| Formula | Case | Theory | Shortest bond from adsorbate O to surface Ru [Å] | Shortest bond from adsorbate C to surface Ru [Å] | Largest change in C-O bond length on adsorption [Å] | Largest change in C-F bond length on adsorption [Å] | Largest change in C-C bond length on adsorption [Å] |
|---|---|---|---|---|---|---|---|
| CF₃COOH on an otherwise clean Ru(0001) surface | molecularly adsorbed at 0.99 per nm² | r2SCAN+rVV10 | 2.06 | 2.12 | 0.153 | 0.016 | -0.013 |